According to DD-PBE0 on HSE06 geometries, F_i–V_Ge in diamond-cubic Ge (at the measured lattice, charge 0, spin 1/2, about Cs symmetry, nucleus: Ge with 4 Ge at 2.43 to 2.45 Å, 2.43 Å from the atom with the most spin) (remark: sensitive to the k-mesh) has a net spin on the atom (in its Voronoi cell) of 0.054 electrons.
According to HSE06 ΔSCF on r²SCAN+rVV10 geometries, a surface O atom (bonded to Y, and to Ti of the adsorbate; 0.7 Å above the adsorbate-free surface's top heavy atom) beside the adsorbed product of the step O-H* + Ti(NMe2)4 → O-Ti(NMe2)3* + HNMe2 on (111) facet of Y2O3 in the bixbyite structure, hydroxylated to 3.1 bridging OH per nm² (θ = 0.52 nm⁻²) (remark: its lab check passed, but had no case like this; the product may have lower forms) has a core-level O 1s binding energy (from the vacuum level of the adsorbate-free surface, calibrated to one measured line) of 534.03 eV and a core-level O 1s binding-energy shift (relative to the substrate's own line) of 1.22 eV.
At the B3LYP-D4/C-PCM level, the first saddle point for oxidation of the Si-Sn bond of SiH2(OH)-SnH3, a cluster model of SiGeSn, by H2O2 in water (3 further explicit waters, etchant at 1 mol/L, multistep oxidation; at this point: Si-O forms and 2 H transfers) shows a Si-Sn distance (bond to the leaving group) of 2.634 Å, a magnitude of the imaginary frequency of 535 cm-1, a Si-O distance (forming bond) of 1.891 Å and an angle between the forming bond and the bond to the leaving group of 80 degrees.
According to rev-vdW-DF2, SiHCl3* on Si-terminated RhSi(011) (MnP prototype, b < a < c) at a preadsorbed Si coverage of 12.6 nm⁻² (lateral cell area: 1.58 nm²) (remark: the search may have missed a lower arrangement of the layer) has a longest Cl-Si bond length within the adsorbate of 2.05 Å and a Si-H bond length within the adsorbate of 1.48 Å.
According to r²SCAN, the Al-O pair (Al on Ru's site and interstitial O) in Ru [P63/mmc] (96-site supercell, 1.75 Å apart, sharing no host neighbours, O beside 3 Ru) has a change in the relaxation volume on pairing of -1.8 Å³, a largest displacement of a host atom of 0.27 Å, a Bader charge of Al of 2.17 e, a shortest Al-Ru distance of 2.48 Å, a displacement of Al off the lattice site of 0.35 Å and a Bader charge of O of -1.19 e.
According to PW6B95-D3(BJ)//ωB97X-D3(BJ), the reactant complex of the gas-phase reaction Ru(C2H5)Cp(CO)2 + Si(OH)3(Si(OH)3) → Ru(Si(OH)3)Cp(CO)2 + Si(OH)3(CH2CH3) (singlet; second reactant: a molecular model of an oxygen vacancy, which is an Si-Si bond; surface modeled: silica) (remark: not checked against measurements) has an enthalpy at 298 K relative to the separated reactants of -27.7 kJ/mol.
According to HSE, P_Si–B_Si in sinoite (Si2N2O) (q = +1, S = 1/2, approximately C1 symmetry) (remark: not fully relaxed) has a net spin on all the B atoms of -0.01 electrons, a net spin on all the N atoms of 0.92 electrons, a net spin on all the O atoms of 0.09 electrons, a net spin on all the P atoms of 0.00 electrons and a net spin on all the Si atoms of -0.01 electrons.
At the binary-encounter-Bethe (BEB) theory on G0W0 levels//ωB97X-D3(BJ) level, gaseous Si(NC4H8) (name: (pyrrolidino)silicon) (remark: this method missed its lab check) shows a peak total electron-impact ionization cross section of 17.2 Å².
At the LAK on r²SCAN geometries level, a Ga atom (neighbours O at 1.78, 1.86 and 1.89 Å; H at 1.53 Å; nearest metal Zn at 3.21 Å; 1.53 Å from the defect) at an O vacancy holding one H (charge -1; as H on metal; the missing O was bonded to 3 Ga; nearest metals Ga at 1.6 Å, Ga at 1.7 Å, Ga at 2.1 Å, Ga at 3.4 Å and Ga at 3.5 Å) in amorphous In-Ga-Zn oxide (In:Ga:Zn = 1:4:1) (remark: such values missed their lab check; a learned potential made the glass; metals trap two of the electrons, and in HSE06 such forms are almost never as stable as charge +1) shows a quadrupole coupling C_Q of ⁷¹Ga of -28.1 MHz and a field-gradient asymmetry η of 0.68.
According to HSE, Mo_Al in w-AlN (charge +1, spin 1, about C3v symmetry, nucleus: N with 3 Al at 1.90 to 1.92 Å and 1 Mo at 1.96 Å, 1.96 Å from the atom with the most spin, mean of 3 alike) has a principal ¹⁴N hyperfine value (smallest in size) of 0.79 MHz, a principal ¹⁴N hyperfine value (middle in size) of -2.28 MHz, a principal ¹⁴N hyperfine value (largest in size) of -4.02 MHz and a core-polarization part of the isotropic ¹⁴N hyperfine coupling of -0.91 MHz.
According to RPBE on rescaled PBEsol geometries, the [1-10]-oriented step edge on the (110) face of Rh [#225] (vicinal model: unreconstructed (5 5 -1), single-height steps, terrace width = 9.4 Å) (remark: the same calculation in r2SCAN+rVV10 missed its lab check; not converged with the slab's thickness or the k-mesh) has a step formation energy per period of -7 meV and a step formation energy per length of -2.5 meV/Å.
At the r²SCAN on r²SCAN+rVV10 geometries level, one triplet O2 molecule in HfAl2O5 in non-crystalline form (remark: not checked against measurements; a learned potential made the glass; the search can miss sites where the gas takes an electron or reacts; in some cells the gas is partly an ion, which semilocal DFT favours, or some of the gas's spin passes to the glass) shows a solution energy at the lowest site (from the free gas, negative if bound, median over 5 cells) of 0.99 eV.